First-principles data

SnWS4 (P-6m2); vdW-DF-C09; mean atomic volume 19.4 Å^3/atom